[PBEsol] MgO in the rock-salt structure with Be occupying 1 of the 16 Mg sites in the cell, single-domain R3m phase at 0 K, strain fixed at the stress-free geometry, pseudocubic a ≤ b ≤ c (remark: not checked against measurements; r2SCAN+rVV10 misses the rise in permittivity seen in real (Be,Mg)O films): permittivity between fields of ±1 MV/cm (along c) = 10.5, polarization induced by 1 MV/cm (along c) = 0.84 μC/cm², energy density stored at 1 MV/cm (along c) = 0.42 J/cm³
[LDA] rutile TiO2 with 2 Ga for Ti and 1 O vacancy in 12 formula units, lowest arrangement found, stress-free, space group Pmm2, the ideal rutile cell's axes a ≤ b, single domain at 0 K and fixed strain (remark: the same calculation in r2SCAN+rVV10 missed its lab check; the cell is polar, so this may be a frozen ferroelectric's response; undoped rutile TiO2 comes out much too soft): permittivity between fields of ±1 MV/cm (along c) = 215, polarization induced by 1 MV/cm (along c) = 18.94 μC/cm², energy density stored at 1 MV/cm (along c) = 7.47 J/cm³